Computed values

Au_Ga in luzonite Ga3AlAs4 (P-43m) (atomically ordered alloy) was studied in DD-RSH-CAM, where its nearest-neighbor Au-As distance (charge state 0) equals 2.51 Å and its Au off-site displacement, q = 0 equals 0.01 Å.